With ωB97M-V/SMD//B3LYP-D4, we obtain for the third saddle point along the aqueous H2O2-mediated Hf-O bond breaking of HfF3-OHf(OH)3 (cluster model for HfO2), with H2O2 keeping its O-O bond (3 further explicit waters, etchant at 1 mol/L, a path on which the metal first binds the new group; at this point: H transfer) a Hf-O Wiberg bond order (bond to the leaving group) of 0.42, an intrinsic atomic orbital charge on the central Hf of 1.79 e and an intrinsic atomic orbital charge on the leaving O of -0.79 e.